## RuNi3Sr2Ge4 (#21)
GGA-PBEsol results
remark: doubtful: it relaxed to a cell whose proportions differ from the given one's by over 8%
longitudinal speed of sound in a polycrystal: 4.631 km/s
transverse speed of sound in a polycrystal: 2.657 km/s
elastic Debye temperature: 337.6 K

## TiTaWAl (F-43m)
EAM (force field) results
longitudinal speed of sound in a polycrystal: 4.575 km/s
transverse speed of sound in a polycrystal: 2.115 km/s
elastic Debye temperature: 272.0 K